monoclinic HfO₂(1̄11) hydroxylated to 2.3 bridged and 2.3 terminal OH groups/nm², surface Hf atom (bonded to 7 O; 1.5 Å below the adsorbate-free surface's top heavy atom) beside intact adsorbed Ti(OMe)4, at a coverage of 0.76/nm² | r2SCAN+rVV10 (remark: a bond of the surface opens) | shortest bond length Hf-O 2.03 Å | longest bond length Hf-O 2.24 Å